Computed values

r2SCAN+rVV10 run on (130) NaSbSe2 surface (space group C2/c, no. 15) finished: surface energy = 0.36 J/m²
r2SCAN+rVV10 run on (0001) La5Zn3P3O5Br2 surface (space group R-3m, no. 166) finished: surface energy = 0.11 J/m²
r2SCAN+rVV10 run on (11-21) BiPdTe surface (space group P6_3/mmc, no. 194) (remark: perhaps lowered by a distortion) finished: surface energy = 0.12 J/m²
r²SCAN run on (001) Na4Hf3Ti9N16 surface (space group Pm, no. 6) finished: surface energy = 1.08 J/m²
r²SCAN run on L10 CoNi (space group P4/mmm), (100) surface finished: surface energy = 2.66 J/m²
r2SCAN+U run on (0001) CuAl3O6 surface (space group R3, no. 146) finished: surface energy = 1.57 J/m²
r²SCAN run on (01-12) Mg6PtHf5I36 surface (space group P321, no. 150) (remark: perhaps lowered by a distortion) finished: surface energy = 0.10 J/m²
GGA-PBEsol run on (111) Hf2ReZn surface (space group Fm-3m, no. 225) finished: surface energy = 2.13 J/m²
r2SCAN+rVV10 run on (10-14) MgCdS2 surface (space group R-3m, no. 166) finished: surface energy = 0.59 J/m²
r²SCAN run on (110) B5C2N5 surface (space group Cm, no. 8) finished: surface energy = 1.13 J/m²
r²SCAN run on (116) ZnBe2O3 surface (space group I-4m2, no. 119) finished: surface energy = 1.21 J/m²
r2SCAN+rVV10 run on (001) Hg3Zn3Se4S2 surface (space group C2, no. 5) finished: surface energy = 0.27 J/m²
r2SCAN+rVV10 run on L12 Cu3Ag (space group Pm-3m), (111) surface finished: surface energy = 1.58 J/m²
r²SCAN run on (010) Mn5Co2N surface (space group Cmmm, no. 65) finished: surface energy = 1.10 J/m²
r2SCAN+rVV10 run on (211) TlInCl2 surface (space group Amm2, no. 38) finished: surface energy = 0.26 J/m²
r²SCAN run on (20-25) ScNi3Cu2 surface (space group R3m, no. 160), no spin finished: surface energy = 2.16 J/m²